| Compound | Case | Functional | Remark | Zn 2p3/2 CLS relative to the substrate component [eV] |
|---|---|---|---|---|
| hydroxylated (0001) surface of wurtzite ZnO with 5.6 bridging OH groups per nm² | surface Zn atom (bonded to 3 O, and to O of the adsorbate; 1.2 Å below the adsorbate-free surface's top heavy atom) beside the adsorbed product of the step O-InMe(dmp)* + H2O → O-In(OH)(dmp)* + CH4 (earlier: InMe2(dmp) binds at O-H and loses Me as CH4; dmp = 3-dimethylaminopropyl), adsorbate coverage of 0.92 per nm² | HSE06 ΔSCF on r2SCAN+rVV10 geometries | its lab check passed, but had no case like this; the slab has an unscreened polarization field; the slab's own field lowers the top's lines by roughly 0.2 eV against the substrate's; the product may have lower forms | 0.09 |